First-principles data

DFT-LDA gives a neutral O interstitial in Al (space group Fm-3m) (27-atom cell, from the pure elements) (remark: doubtful: it includes the strain energy of another functional's geometry) a formation energy E_f of -4.06 eV. DFT-LDA predicts that the Ag_{Sn}^{0} defect (site 5 of 5) in Au4AgCu2Sn5 (space group P3m1, trigonal) (36-atom cell, μ_i = μ_i(pure element)) (remark: doubtful: it includes the strain energy of another functional's geometry) has a formation energy E_f of 0.91 eV. r2SCAN meta-GGA gives a neutral Al-on-As antisite in In4AlP3As2 (space group Imm2) (30-atom cell, from the pure elements) a formation energy E_f of 3.22 eV. DFT (PBEsol) gives the Hf_{Fe}^{0} defect in HfFe4Ge2 (space group P42/mnm, tetragonal) (28-atom cell, μ_i = μ_i(pure element)) (remark: doubtful) a formation energy E_f of 0.72 eV. HSE06 hybrid DFT predicts that the v_{Ba}^{0} defect (13-fold site) in Ba4GaO (space group Pmn21, orthorhombic) (24-atom cell, μ_i = μ_i(pure element)) (remark: doubtful: it includes the strain energy of another functional's geometry) has a formation energy E_f of 0.28 eV. SCAN+rVV10 predicts that the v_{N}^{0} defect (site 4 of 6) in ScGa4AlN6 (space group P3m1, trigonal) (36-atom cell, μ_i = μ_i(pure element)) (remark: doubtful: it includes the strain energy of another functional's geometry) has a formation energy E_f of 3.88 eV. PET-OMat-S (machine-learned potential) gives a neutral Pb-on-Se antisite in Pb7S2Se2Te3 (space group P-1) (28-atom cell, from the pure elements) a formation energy E_f of 2.58 eV. MS0 gives the v_{Hf}^{0} defect (next to 3 S, 2 Se and 1 Te) in Hf3S2SeTe3 (space group Cm, monoclinic) (27-atom cell, μ_i = μ_i(pure element)) (remark: doubtful: it includes the strain energy of another functional's geometry) a formation energy E_f of 4.87 eV. r2SCAN meta-GGA gives the Zn_{Mn}^{0} defect in MnCoZn2 (space group P4mm, tetragonal) (32-atom cell, μ_i = μ_i(pure element)) a formation energy E_f of 0.33 eV. PET-OMAD-S (machine-learned potential) predicts that the Au_{i}^{0} defect in Zr4Au3In (space group P4/mmm, tetragonal) (32-atom cell, μ_i = μ_i(pure element)) has a formation energy E_f of 1.97 eV. PET-OMAD-S+D3(BJ) (machine-learned potential) gives the Li_{i}^{0} defect in HfZr3Se8 (space group R-3m, rhombohedral) (24-atom cell, μ_i = μ_i(pure element)) a formation energy E_f of -2.00 eV. r2SCAN meta-GGA gives the v_{Ga}^{0} defect in Ca5MgGa2 (space group Fmmm, orthorhombic) (32-atom cell, μ_i = μ_i(pure element)) a formation energy E_f of 1.39 eV. r2SCAN meta-GGA predicts that the v_{Tl}^{0} defect (3-fold site) in Tl2CuAsO4 (space group P21, monoclinic) (32-atom cell, μ_i = μ_i(pure element)) (remark: doubtful: it includes the strain energy of another functional's geometry) has a formation energy E_f of 1.97 eV. DFT-LDA predicts that the v_{Ga}^{0} defect (site 1 of 2) in Ga4Al3As7 (space group C2, monoclinic) (28-atom cell, μ_i = μ_i(pure element)) (remark: doubtful: it includes the strain energy of another functional's geometry) has a formation energy E_f of 3.77 eV. r²SCAN+D3(BJ)-ATM predicts that the v_{Hf}^{0} defect (next to 6 Te) in Hf2TaSe3Te3 (space group P3m1, trigonal) (36-atom cell, μ_i = μ_i(pure element)) (remark: doubtful: it includes the strain energy of another functional's geometry) has a formation energy E_f of 4.51 eV. r2SCAN meta-GGA predicts that the O_{i}^{0} defect in Au2Ag (space group I4/mmm, tetragonal) (Ag-rich environment, 27 atoms per supercell) (remark: doubtful) has a formation energy E_f of 0.78 eV. r2SCAN meta-GGA predicts that the v_{Ga}^{0} defect in Pb3Ga3Ge2SbO14 (space group P321, trigonal) (46-atom cell, μ_i = μ_i(pure element)) has a formation energy E_f of 8.76 eV. r²SCAN+rVV10 predicts that the v_{Mn}^{0} defect (next to 8 Ti) in Ti2NbMn3 (space group P4/mmm, tetragonal) (24-atom cell, μ_i = μ_i(pure element)) (remark: doubtful) has a formation energy E_f of 2.31 eV. MACE-MPA-0+D3(BJ) (machine-learned potential) predicts that the v_{Y}^{0} defect in YAgS2 (space group P-421m, tetragonal) (32-atom cell, μ_i = μ_i(pure element)) has a formation energy E_f of 7.70 eV. r2SCAN meta-GGA gives a neutral Cr-on-Te antisite in CrNi3Te4 (space group P-43m) (32-atom cell, from the pure elements) (remark: doubtful: it includes the strain energy of another functional's geometry) a formation energy E_f of 2.65 eV. DFT-LDA gives the v_{Ge}^{0} defect in GeSi2C2Sn (space group P63mc, hexagonal) (36-atom cell, μ_i = μ_i(pure element)) (remark: doubtful: it includes the strain energy of another functional's geometry) a formation energy E_f of 0.92 eV. PET-OMat-S (machine-learned potential) predicts that the N_{i}^{0} defect in Ta2Ge (space group I4/mcm, tetragonal) (Ta-rich environment, 24 atoms per supercell) has a formation energy E_f of -0.70 eV. r²SCAN+rVV10 gives the B_{i}^{0} defect in AgZn5 (space group P-62m, hexagonal) (Zn-rich environment, 36 atoms per supercell) (remark: doubtful) a formation energy E_f of 2.93 eV. DFT (PBEsol) predicts that the v_{O}^{0} defect (next to 3 Ga and 1 Mg) in MgZnGa4O8 (space group R3m, rhombohedral) (28-atom cell, μ_i = μ_i(pure element)) has a formation energy E_f of 4.74 eV.